First-principles data

bare noncrystalline HfO₂, reaction Mo(CO)6 → MoC6O6* (in which its C bonds to the surface's O), 1.19 nm² cell by rev-vdW-DF2//r2SCAN+rVV10 (remark: not checked against measurements; one patch of a glass that a learned potential made) → ΔEr for forming the adsorbed products from the non-interacting reactants -0.94 eV